Calculated properties

r²SCAN gives an O atom (bonded to 1 In and 2 Ga at 1.83 to 2.13 Å) (the higher in coupling of 2 such) in amorphous In-Ga-Zn-O (In:Ga:Zn = 2:3:1) (non-defective cell, melt-quench realization 7) (remark: such values missed their lab check; a learned potential made the glass) a ¹⁷O quadrupole coupling C_Q (eQV_zz/h) of 5.53 MHz and a quadrupolar asymmetry of 0.74.
HSE06 on r2SCAN geometries gives an O atom (bonded to 3 Ga at 1.86 to 1.93 Å) in a-GaZnO (Ga:Zn = 2:1) (non-defective cell, melt-quench realization 6) (remark: such values missed their lab check; a learned potential made the glass) a ¹⁷O quadrupole coupling C_Q (eQV_zz/h) of 5.43 MHz.
LAK on r2SCAN geometries gives an O atom (bonded to 1 In and 2 Ga; 2.99 Å from the defect) at an O vacancy (charge 0; the missing O was bonded to 1 In, 1 Ga and 1 Zn; nearest metals Ga at 1.5 Å, In at 1.6 Å, Zn at 2.2 Å, Ga at 3.3 Å and Ga at 3.6 Å) in amorphous In-Ga-Zn-O (In:Ga:Zn = 1:4:1) (remark: such values missed their lab check; a learned potential made the glass) a ¹⁷O quadrupole coupling C_Q (eQV_zz/h) of 5.03 MHz.
LAK on r2SCAN geometries gives an O atom (bonded to 1 In and 2 Zn; 3.57 Å from the defect) at an O vacancy (charge 0; the missing O was bonded to 2 In and 2 Zn; nearest metals In at 1.8 Å, Zn at 1.8 Å, Zn at 2.5 Å, In at 2.7 Å and Zn at 3.1 Å) in a-InZnO (In:Zn = 1:2) (remark: such values missed their lab check; a learned potential made the glass) a ¹⁷O quadrupole coupling C_Q (eQV_zz/h) of 2.85 MHz.
r²SCAN predicts that an O atom (neighbours Ga at 1.87 Å (which has 5 O), In at 2.08 Å (4 O), In at 2.21 Å (5 O); 1.61 Å from the defect) at an O vacancy (charge +2; the missing O was bonded to 2 In, 1 Ga and 1 Zn; nearest metals In at 2.1 Å, Ga at 2.4 Å, In at 2.7 Å, Zn at 2.7 Å and In at 3.5 Å) in amorphous In-Ga-Zn oxide (In:Ga:Zn = 2:1:1) (remark: such values missed their lab check; a learned potential made the glass) has a ¹⁷O quadrupole coupling C_Q (eQV_zz/h) of 4.81 MHz and a quadrupolar asymmetry of 0.55.
HSE06 on r2SCAN geometries gives an O atom (bonded to 3 In; 3.69 Å from the defect) at an O vacancy holding one H (charge -1; as H on metal; the missing O was bonded to 2 In and 2 Zn; nearest metals Zn at 1.7 Å, In at 1.9 Å, Zn at 2.2 Å, In at 2.4 Å and Zn at 3.3 Å) in amorphous In-Ga-Zn-O (In:Ga:Zn = 3:1:1) (remark: such values missed their lab check; a learned potential made the glass; it may ionize in a larger cell; metals trap two of the electrons, and in HSE06 such forms are almost never as stable as charge +1) a ¹⁷O quadrupole coupling C_Q (eQV_zz/h) of 5.35 MHz.
LAK on r2SCAN geometries gives an O atom (bonded to 1 In and 2 Ga; 2.80 Å from the defect) at an O vacancy holding one H (charge +1; as H on metal; the missing O was bonded to 1 In and 2 Ga; nearest metals Ga at 1.7 Å, In at 2.1 Å, Ga at 2.3 Å, Ga at 3.2 Å and Ga at 3.4 Å) in a-InGaO (In:Ga = 1:5) (remark: such values missed their lab check; a learned potential made the glass) a ¹⁷O quadrupole coupling C_Q (eQV_zz/h) of 4.93 MHz.
LAK on r2SCAN geometries predicts that an O atom (bonded to 1 In, 1 Ga and 2 Zn; 2.76 Å from the defect) at interstitial H (charge -1; as H on metal; nearest metals Zn at 1.6 Å, In at 1.9 Å, Zn at 2.4 Å, Zn at 2.5 Å and Ga at 2.9 Å) in amorphous In-Ga-Zn-O (In:Ga:Zn = 2:1:3) (remark: such values missed their lab check; a learned potential made the glass; usually not the lowest form at this charge) has a ¹⁷O quadrupole coupling C_Q (eQV_zz/h) of -3.00 MHz.
r²SCAN gives an O atom (bonded to 2 In, 1 Ga and 1 Zn; to 1 In, 1 Ga and 1 Zn without the defect; 2.66 Å from the defect) at an O vacancy with one H 2.5 Å away (charge -1; as H on metal; the missing O was bonded to 2 In, 1 Ga and 1 Zn; the metals nearest to the vacant site are In at 1.8 Å, In at 1.9 Å, Ga at 2.3 Å, Zn at 2.5 Å and Zn at 3.7 Å) in amorphous In-Ga-Zn-O (In:Ga:Zn = 1:3:2) (remark: such values missed their lab check; a learned potential made the glass; metals trap two of the electrons, and in HSE06 such forms are almost never as stable as charge +1) a ¹⁷O quadrupole coupling C_Q (eQV_zz/h) of -2.84 MHz and a quadrupolar asymmetry of 0.33.
HSE06 on r2SCAN geometries predicts that an O atom (bonded to 2 In and 1 Ga; 1.84 Å from the defect) at interstitial H (charge +1; as a hydroxyl; nearest metals Ga at 2.4 Å, In at 2.6 Å, In at 2.7 Å, In at 2.9 Å and Ga at 3.1 Å) in amorphous In-Ga oxide (In:Ga = 1:2) (remark: such values missed their lab check; a learned potential made the glass) has a ¹⁷O quadrupole coupling C_Q (eQV_zz/h) of 5.11 MHz.
HSE06 on r2SCAN geometries gives an O atom (bonded to 4 In; 3.05 Å from the defect) at an O vacancy (charge 0; the missing O was bonded to 3 In; nearest metals In at 1.6 Å, In at 1.7 Å, In at 2.0 Å and In at 3.8 Å) in a-InZnO (In:Zn = 5:1) (remark: such values missed their lab check; a learned potential made the glass) a ¹⁷O quadrupole coupling C_Q (eQV_zz/h) of -1.79 MHz.
HSE06 on r2SCAN geometries predicts that an O atom (bonded to 3 Ga; 2.55 Å from the defect) at an O vacancy holding one H (charge -1; as H on metal; the missing O was bonded to 3 Ga; nearest metals Ga at 1.4 Å, Ga at 1.7 Å, Ga at 2.1 Å, Ga at 3.1 Å and Ga at 3.5 Å) in am-Ga₂O₃ (remark: such values missed their lab check; a learned potential made the glass; metals trap two of the electrons) has a ¹⁷O quadrupole coupling C_Q (eQV_zz/h) of 5.39 MHz.